Calculated properties

4H-SiC [P63mc], B on Si's site next to O on C's site, 4H polytype, charge 0, spin 1/2, on the hexagonal site of C and the quasi-cubic site of Si, about Cs symmetry, nucleus: Si with 4 C at 1.88 to 1.90 Å, 2.64 Å from the atom with the most spin, mean of 2 alike | DD-PBE0 on HSE06 geometries (remark: the isotropic part lacks core polarization) | isotropic ²⁹Si hyperfine coupling a -40.2 MHz | axial ²⁹Si hyperfine coupling b (A∥ = a + 2b) -1.59 MHz
diamond cubic Si [Fd-3m], Te on Si's site next to a vacancy of Si, charge +1, spin 1/2, about Cs symmetry, nucleus: Si with 4 Si at 2.35 to 2.36 Å, 5.91 Å from the atom with the most spin, mean of 2 alike | DFT-HSE06 (remark: the isotropic part lacks core polarization) | isotropic ²⁹Si hyperfine coupling a -10.9 MHz | axial ²⁹Si hyperfine coupling b (A∥ = a + 2b) -1.98 MHz
zinc-blende Si0.5Ge0.5, H at an interstitial site next to P incorporated on the Si sublattice (H_i–P_Si), an ordered alloy, charge +1, spin 1/2, about C3v symmetry, nucleus: Si with 4 Ge at 2.36 to 2.40 Å, 2.36 Å from the atom with the most spin, mean of 3 alike | DFT-HSE06 (remark: this charge is never the stable one; the isotropic part lacks core polarization) | isotropic ²⁹Si hyperfine coupling a 10.5 MHz | axial ²⁹Si hyperfine coupling b (A∥ = a + 2b) -0.92 MHz
β-Si3N4 [P63/m], interstitial C, charge +3, spin 1/2, about Cs symmetry, nucleus: Si with 4 N at 1.67 to 1.89 Å and 1 C at 2.18 Å, 2.18 Å from the atom with the most spin, mean of 2 alike | DD-PBE0 on HSE06 geometries (remark: the isotropic part lacks core polarization) | isotropic ²⁹Si hyperfine coupling a -10.9 MHz | axial ²⁹Si hyperfine coupling b (A∥ = a + 2b) -0.60 MHz
low quartz (SiO2), C incorporated on the O sublattice (C_O), charge +1, spin 1/2, about C1 symmetry, nucleus: Si with 4 O at 1.59 to 1.64 Å, 4.24 Å from the atom with the most spin | DFT-HSE06 (remark: this charge is never the stable one; the isotropic part lacks core polarization) | isotropic ²⁹Si hyperfine coupling a -8.93 MHz | axial ²⁹Si hyperfine coupling b (A∥ = a + 2b) -0.81 MHz
HfSiO4 [I41/amd], Si on Hf's site, charge +1, spin 1/2, about C1 symmetry, nucleus: Si with 5 O at 1.74 to 1.87 Å and 1 Si at 2.54 Å, part of the defect, 3.05 Å from the atom with the most spin | r2SCAN on HSE06 geometries (remark: a lower, rearranged state exists; the isotropic part lacks core polarization) | isotropic ²⁹Si hyperfine coupling a 1.25 MHz | axial ²⁹Si hyperfine coupling b (A∥ = a + 2b) -0.31 MHz